[Ga(H$_3$SiO$_4$)(OH)(H$_2$O)$_4$]⁺(aq), octahedral, singlet, ligand bound by 1 O, protonated at O ×3; ligand, in any protonation state: silicate by ωB97M-V/SMD//B3LYP-D4 with no outer waters -> Wiberg bond order between gallium and the coordinating oxygen of the ligand 0.56, Wiberg index W_Ga–OH 0.66, lowest Ga–OH2 Wiberg bond index 0.32, max. WBI(Ga–OH2) 0.33